DFT results

We ran r2SCAN with independent particles and HSE06's gap, at 589 nm on Cd2 K2 O7 Si2 [P-31m] and found that its optical birefringence at λ = 589 nm (provided ħω is below the direct bandgap) is 0.005 and its sub-direct-gap refractive index n(589 nm) is 1.75.